Simulation summary

Cs2AgNbS4 [Fddd] | r²SCAN | E_form -1.25 eV per atom
Ba2SnTe3 [Pnma] | r2SCAN+rVV10 | flatness of the equilibrium crystal shape 1.05 | Wulff crystal sphericity 0.931